Calculated properties

compound; system; functional; remark; C_Q (e²qQ/h) of ¹⁷O [MHz]; electric field gradient asymmetry parameter
InGaZnO₄ in a low-density amorphous state at 5.24 g/cm³; "O atom (bonded to 2 In and 1 Ga; 3.52 Å from the defect) at interstitial H (charge -1; as a hydroxyl; nearest metals In at 2.5 Å, In at 2.7 Å, Zn at 2.8 Å, In at 2.8 Å and In at 3.1 Å)"; r2SCAN meta-GGA; "such values missed their lab check; a learned potential made the glass; metals trap two of the electrons, and in HSE06 such forms are almost never as stable as charge +1; includes a lasting rearrangement of the glass"; 5.46; 0.33